Calculated properties

rubidium potassium bromide RbK2Br3 (I4/mmm)
functional: r2SCAN+rVV10
mean atomic volume: 37 Å3/atom

TiCoH6 (F-43m)
functional: PBE
mean atomic volume: 7 Å3/atom

rock-salt LiBr (Fm-3m)
functional: HSE06
theoretical minimum direct band gap: 6.21 eV
mass density: 3.50 g/cc
ΔE vs. competing phases: 27 meV atom⁻¹
expt.: band gap 7.6 eV (rock salt, mostly low-temperature values), density 3464 kg/m³ (298 K)

Cr3AlB4 (Pmmm)
functional: r2SCAN
remark: the magnetic order is undecided
highest magnetic moment on any atom: 1.53 μ_B
magnetisation μ0M: 0.00 T
absolute spin polarisation at the Fermi level: 0.0 %
energy by which FM order is favored over the best competing order: -1 meV per magnetic atom

titanium ruthenium osmium silicide TiRuOsSi (F-43m)
functional: r2SCAN
magnetic moment per atom: 0.0 μB per atom

barium silver rhenium oxide Ba2AgReO6 (Fm-3m)
functional: r2SCAN
mean atomic volume: 15 Å3/atom

CuFeCl4 (P-42c)
functional: r2SCAN+rVV10
highest magnetic moment on any atom: 3.70 μ_B
magnetisation μ0M: 0.00 T
energy by which FM order is favored over the best competing order: -1 meV per magnetic atom

GdPdAgIn (F-43m)
functional: r2SCAN
mean atomic volume: 21 Å3/atom

Zr2Mo3Ir (P63/mmc)
functional: r2SCAN
mean atomic volume: 18 Å3/atom

iron nickel phosphide FeNi3P2 (Pn-3m)
functional: r2SCAN
mean atomic volume: 12 Å3/atom

Be7F2O6 (Cm)
functional: r2SCAN
magnetic moment per atom: 0.0 μB per atom

manganese scandium tantalum nitride MnSc2TaN4 (Cmcm)
functional: r2SCAN
theoretical electronic band gap: 0.0 eV

lanthanum scandium molybdenum oxide La2ScMoO6 (P2_1/c)
functional: r2SCAN
highest magnetic moment on any atom: 1.48 μ_B
magnetisation μ0M: 0.00 T
energy by which FM order is favored over the best competing order: -163 meV per magnetic atom

pseudobrookite cobalt dititanate
functional: r2SCAN
mass density: 4.29 g/cc
ΔE vs. competing phases: -2 meV atom⁻¹
cohesive energy: 6.33 eV per atom

Ra2NdFeO5 (Ima2)
functional: r2SCAN+U
remark: the crystal is unstable
energy cost of O2 loss: 6.71 eV per molecule

Sr2Ag(BO3)2 (C2/m)
functional: r2SCAN
mean atomic volume: 13 Å3/atom